Simulation summary

NaScGeS4 (Pnma) (gap: G0W0, wavelength: 589, thickness: 500) was studied in r2SCAN with independent particles and G0W0's gap, where absorption reaches 1 per μm (remark: by direct transitions alone, 0.49 eV above the indirect gap), where its photon energy at which the absorption coefficient reaches 1 μm⁻¹ equals 3.60 eV.
Within r2SCAN with independent particles and HSE06's gap, where absorption reaches 1 per μm, BaMoO3F2 (P-1) (gap: HSE06, wavelength: 204, thickness: 500) (remark: by direct transitions alone, 0.10 eV above the indirect gap) is found to have a photon energy at which the absorption coefficient reaches 1 μm⁻¹ of 5.57 eV.
SrHgSb2O7 (Imma) (gap: G0W0, wavelength: 589, thickness: 500) was studied in r2SCAN with independent particles and G0W0's gap, where absorption reaches 1 per μm (remark: by direct transitions alone, 0.91 eV above the indirect gap), where its photon energy at which the absorption coefficient reaches 1 μm⁻¹ equals 4.14 eV.